Simulation summary

CuAsSe2 in Pnma, #62, 2D form, layer count 1 by r2SCAN+D3(BJ) => cleavage energy 0.62 J/m²
Ba2Pd6GaAl in R-3, #148, (11-20) slab, thickness t = 13.3 Å by DFT-r2SCAN => work function 3.64 eV
Ca3Mg2In2 in Immm, #71, (010) slab, thickness t = 10.0 Å by DFT-r2SCAN => work function 3.53 eV
InAl4P3Sb2 in R3m, #160 by GW (G0W0 from r2SCAN) => computed widest gap near the Fermi level 1.161 eV, computed gap between filled and empty levels 1.161 eV
Y4PtGa3 in P1 by r2SCAN+SOC => density of states within about 0.4 eV of the Fermi level 0.684 states/eV per atom
Tl5Cl3Br2 in C2/m, #12, (010) slab, thickness t = 4.4 Å by DFT (LDA) => ionization potential 5.76 eV
HfPdCu, (110) slab, ~7 Å thick, outermost Cu replaced by Mn by DFT-r2SCAN => density of states within about 0.2 eV of the Fermi level 0.651 states/eV per atom, spin polarisation near the Fermi level -26.84 %, largest spin moment on one atom 4.083 μB
MgCd3Se2Te2 in Cmm2, #35, point defect P_Te, 1/8 substitution by DFT-PBEsol => computed widest gap near the Fermi level 0.821 eV, computed gap between filled and empty levels 0.000 eV